With GGA-PBEsol, we obtain for monoclinic Co$_{2}$AgCu (No. 10) (+2.25% isotropic strain within the (001) plane) a net magnetic moment μ of 0.83 Bohr magnetons per atom.